Calculated properties

VPd in Pmma was studied in MACE-MPA-0 (machine-learned potential), where its mean atomic volume equals 14.3 Å³/atom.
Rh5InAl4 in P4/mmm was studied in MACE-MPA-0 (machine-learned potential) (remark: without LO-TO splitting), where its highest-frequency Γ mode without LO–TO splitting equals 355 cm-1.